Task: estimate the LDA result for half-Heusler TiNiGe.
Answer: incompressibility 175 GPa

Task: estimate the PET-OMAD-S (machine-learned potential) result for Ag1 Pt2 Y1 (I4/mmm).
Answer: incompressibility 145 GPa

Q: What does PET-MAD-S 1.6 (machine-learned potential) give for Ge1 Si6 Sn5 (P3m1)?
A: The incompressibility is 61 GPa.

Task: estimate the PBEsol result for Br3 Cl1 Fr6 H2 (Cm).
Answer: incompressibility 11 GPa

Q: What does PBEsol give for Au1 Pt1 Sr4 (P4/mmm)?
A: The incompressibility is 31 GPa.

Q: What does PBEsol give for Zn2SeTe (P3m1)?
A: The incompressibility is 57 GPa.

Task: estimate the HSE06 result for Cu1 Ir2 Ta1 (Fm-3m).
Answer: incompressibility 287 GPa

Task: estimate the PBEsol result for Ba2 S2 Se2 Zr1 (I4/mmm).
Answer: incompressibility 58 GPa

Task: estimate the PBEsol result for Ca3Ag2Si (P4/mmm).
Answer: incompressibility 46 GPa

Task: estimate the PBEsol result for Ni3 Sb1 (I4/mmm).
Answer: incompressibility 194 GPa

Task: estimate the PBEsol result for Ba1 Fe2 S6 Sr1 (Fm-3m).
Answer: incompressibility 74 GPa

Task: estimate the PET-OMat-S (machine-learned potential) result for Cu2 La1 Ni1 (R3m).
Answer: incompressibility 79 GPa

Q: What does HSE06 give for Au1 Ir1 Ti4 (P4/mmm)?
A: The incompressibility is 172 GPa.

Task: estimate the PBEsol result for Pb2 S3 Se1 Sn2 (Cm).
Answer: incompressibility 55 GPa

Q: What does PET-OMat-S (machine-learned potential) give for Ag1 Zn2 Zr1 (Fm-3m)?
A: The incompressibility is 102 GPa.

Q: What does PBEsol give for Cr2 N3 V4 (C2)?
A: The incompressibility is 299 GPa.

Q: What does PET-OMat-S (machine-learned potential) give for CdBe2S2Se (Imm2)?
A: The incompressibility is 70 GPa.

Q: What does PBEsol give for Mg2 Ni1 Sc2 (I4/mmm)?
A: The incompressibility is 60 GPa.

Q: What does PET-OMat-S (machine-learned potential) give for Cl1 Cs1 H1 Rb1 (R3m)?
A: The incompressibility is 11 GPa.

Q: What does PBEsol give for Ca1 Cu1 Ga2 Ge1 (I4mm)?
A: The incompressibility is 73 GPa.

Task: estimate the BEEF-vdW result for Hg3 S1 Se1 Te1 (Cc).
Answer: incompressibility 36 GPa

Task: estimate the rigid-ion Morse (force field) result for Ba2 Ge1 O6 Zr1 (P4/mmm).
Answer: incompressibility 182 GPa

Task: estimate the PET-OMat-S (machine-learned potential) result for Al2 Cu1 Ni2 (P3m1).
Answer: incompressibility 134 GPa

Q: What does AM05 give for SrCaAgSb (F-43m)?
A: The incompressibility is 39 GPa.

Q: What does PBEsol give for C3 Si2 Zr1 (Imm2)?
A: The incompressibility is 187 GPa.

Task: estimate the PET-MAD-S 1.6 (machine-learned potential) result for Ga2BP3 (Cmc21).
Answer: incompressibility 101 GPa

Q: What does PET-OMAD-S (machine-learned potential) give for Re7Os (P-6m2)?
A: The incompressibility is 337 GPa.

Q: What does PET-OMAD-S (machine-learned potential) give for KCu4S3 (P4/mmm)?
A: The incompressibility is 50 GPa.

Task: estimate the LDA result for Hg3 Pb1 Se4 (P-43m).
Answer: incompressibility 51 GPa

Task: estimate the PBEsol result for Ag1 Pd1 Y2 (Fm-3m).
Answer: incompressibility 88 GPa

Task: estimate the PBEsol result for Pb5S2Te3 (C2/m) (remark: doubtful: it relaxed to a cell whose proportions differ from the given one's by over 8%).
Answer: incompressibility 50 GPa

Q: What does PBEsol give for MnFePt4Ni4 (P2/m) (remark: not the ground state)?
A: The incompressibility is 220 GPa.